Formula & Functional & Remark & Static relative permittivity \\
\hline
non-crystalline Nb–Al–Zr–Si–O (11.6 at.% Nb, 11 at.% Al, 6.3 at.% Zr, 4.3 at.% Si and 66.8 at.% O) & r2SCAN & a learned potential made the glass & 13.6 \\